crystal	symmetry	case	theory	result	lab value
TiCl₂ (titanium dichloride)	P6₃/mmc, #194	-	r2SCAN+D4	D_calc 3.33 g/cm³; energy above the convex hull of competing phases 19 meV/atom	TiCl2 (P-3m1): density 3.13 g/cm³ (298 K, printed as relative density)
TiTa4C5	I4/m	-	DFT (r2SCAN)	bulk elastic modulus 326 GPa	-
LiBi₆Zr₆S₁₉Cl₅	Pmn2₁, #31	treated as non-magnetic	r2SCAN+rVV10	mean atomic volume 24.6 Å³ per atom	-
La₆Th₂Ru₁₃Os₃	R-3m, #166	-	DFT (r2SCAN)	bulk elastic modulus 161 GPa	-